DFT results

formula, space group, method, result
Ba₂Pd₂As, Immm, r²SCAN, ρ_calc 7.28 g/cc; E_compound − E_competing phases 127 meV/atom; E_coh 3.84 eV atom⁻¹; Fermi-level density of states 0.35 per eV per atom
D022-MgAl₃, I4/mmm, r²SCAN, ρ_calc 2.52 g/cc; E_compound − E_competing phases 28 meV/atom; E_coh 3.10 eV atom⁻¹; Fermi-level density of states 0.36 per eV per atom
SrBiO₂Cl, Cmcm, r2SCAN+rVV10, ρ_calc 6.19 g/cc; E_compound − E_competing phases -56 meV/atom; E_coh 4.60 eV atom⁻¹
GdNiIn, P6̄2m, r²SCAN, ρ_calc 8.98 g/cc; E_compound − E_competing phases -4 meV/atom; E_coh 4.20 eV atom⁻¹; Fermi-level density of states 0.61 per eV per atom